1. 4H-SiC (space group P63mc), P on Si's site next to a vacancy of Si, 4H polytype, charge -2, C1 but nearly Cs symmetry, local vibrational mode: the highest of 3 found about its light atoms, mainly a stretch of C-P: HSE06 at r2SCAN's lattice harmonic wavenumber 1043 cm-1